Simulation summary

SCAN+rVV10 predicts that neutral antisite P on the Ta sublattice in TaNb5As2P4 (#1) (48-atom cell, from the pure elements) (remark: doubtful: it includes the strain energy of another functional's geometry) has a defect formation energy of 4.3 eV.